formula & space group & theory & computed band gap [eV] \\
\hline
V4NiGa & Cmmm & DFT (r2SCAN) & 0.00 \\